DFT results

| compound | symmetry | case | theory | calculated E_gap [eV] |
|---|---|---|---|---|
| tetragonal Na2BrI | P4/mmm, no. 123 | P2/m ordered phase, 67% dissimilar pairs | WC | 3.88 |